First-principles data

At the r2SCAN with HSE06 band edges level, N substituting for O in CaSiB2O6 [R-3] shows a donor level (+/0) above E_v of 1.43 eV, a donor level (+/0) below E_c of 6.42 eV, an acceptor level (0/-) above E_v of 3.54 eV and an acceptor level (0/-) below E_c of 4.31 eV.

At the HSE level, Ti on Hf's site in HfO2 [Pca21] shows a zero-phonon line energy E_ZPL for capture of a hole by the defect with charge -1 of 3.58 eV, a Franck–Condon shift for hole capture at charge -1 of 1.05 eV, an average vibrational quantum for hole capture by a center of charge -1 of 70 meV, a lower limit on the Huang–Rhys factor for hole capture by a center of charge -1 of 15.1, a classical barrier for nonradiative hole capture in charge state -1 of 1.52 eV and an E_em (radiative h⁺ capture, initial charge -1) of 2.53 eV.